Compound  Symmetry  Functional  net magnetization [μB per atom]
CdGeO3  I-42d  r2SCAN  0.00